## CaIn2P2 (P63/mmc), at 300 K
DFT-r2SCAN results
50% thermal conductivity accumulation frequency at 100 nm grain size: 67 cm^-1
90% thermal conductivity accumulation frequency at 100 nm grain size: 178 cm^-1

## beta-barium metaphosphate, temperature: 600 K
DFT-r2SCAN results
50% thermal conductivity accumulation frequency at 100 nm grain size: 100 cm^-1
90% thermal conductivity accumulation frequency at 100 nm grain size: 875 cm^-1